Simulation summary

Task: estimate the PBEsol+U result for the AlVO4(100) surface (No. 119) (5.5 Å thick film) (remark: doubtful: it includes the strain energy of another functional's geometry).
Answer: surface energy 0.87 J/m2

Task: estimate the DFT-LDA result for the (100) surface of alpha-cristobalite SiO2 (P41212) (7.6 Å film).
Answer: electron affinity 2.12 eV
In experiments on SiO2 (phase not stated), the electron affinity is 0.9 eV.

Task: estimate the DFT (r2SCAN) result for Mg2Zn5CdO8 (P1).
Answer: volume 12.4 Å³/atom

Task: estimate the DFT (PBE) result for Fe2CoPt (Immm).
Answer: lattice constant a 2.894 Å, lattice constant b 4.252 Å, lattice constant c 8.337 Å, density 11.84 g/cm³, mean distance to the nearest neighbour 2.481 Å and shortest distance between two atoms 2.450 Å

Task: estimate the PBE+D3(BJ) result for a sheet of 3R-WS2 (No. 160) (2 layers thick) (remark: doubtful).
Answer: electron affinity 3.84 eV

Task: estimate the PBE+D3(BJ) result for a sheet of Bi2BrICl4 (remark: doubtful).
Answer: ionization energy 7.27 eV

Task: estimate the DFT (PBEsol) result for the TaNSe(010) surface (No. 14) (5.7 Å thick film).
Answer: ionization energy 6.01 eV

Q: What does PBE0@PBE give for a sheet of CdCl2 (No. 166) (2 layers thick)?
A: The electron affinity is 3.53 eV.

Q: What does DFT (PBE) give for a sheet of ordered Hf0.5Zr0.5SnN2Cl2 (remark: doubtful)?
A: The ionization energy is 7.22 eV.

Task: estimate the HSE06@PBE result for a sheet of Bi3SbS2TeSe3 (No. 8) (1 layer thick).
Answer: calculated band gap 1.32 eV

Task: estimate the DFT (PBE) result for the MgHf2N3I(110) surface (No. 123) (6.7 Å thick film).
Answer: ionization energy 4.85 eV

Task: estimate the rev-vdW-DF2 result for W2SSe2Te (Cm).
Answer: formation energy -0.50 eV/atom